Q: What does rev-vdW-DF2//r2SCAN+rVV10 give for the etch step (*O)SiF3 + CF3(g) → *OCF3 + SiF3(g) (CF3• breaking the last Si-O back bond, from the O side; once the site has reacted with 1 HF) on a-SiO₂ with an areal fluorine density of 4.1×10¹⁴ cm⁻² (four-coordinate silicon site, initial bond distances 1.56, 1.56 and 1.57 Å to fluorine and 1.60 Å to oxygen, 1.45 nm² cell) (remark: not checked against measurements; one patch of a glass that a learned potential made; one site of one small amorphous model; the surface is metastable, as it has a lower form)?
A: The ΔE_ads before reaction (negative if bound) is -0.10 eV, the overall reaction energy, separated reactants to separated products is 1.28 eV and the reaction energy from the separated reactants to the adsorbed products, before desorption is 1.53 eV.